Computed values

NaCd₂GaSe₄ (#82) | LDA (remark: doubtful: it includes the strain energy of another functional's geometry) | formation energy: -0.63 eV/atom
KNaLiAs (#160) | r²SCAN | formation energy: -0.58 eV/atom